an isolated pair of neutral Zn and Hf atoms, lowest electronic state found, head-on collision, by centre-of-mass energy by scalar-relativistic r2SCAN (remark: not checked against measurements; lacks spin-orbit coupling, which matters here) → distance of closest approach (at 1 eV) 2.127 Å, distance of closest approach (at 3 eV) 1.930 Å, distance of closest approach (at 10 eV) 1.640 Å, distance of closest approach (at 30 eV) 1.369 Å, distance of closest approach (at 100 eV) 1.095 Å
single gas-phase pair of neutral Nb and Sb atoms, lowest electronic state found, head-on collision, by centre-of-mass energy by scalar-relativistic ωB97M-V (remark: not checked against measurements) → distance of closest approach (at 1000 eV) 0.703 Å, distance of closest approach (at 3000 eV) 0.500 Å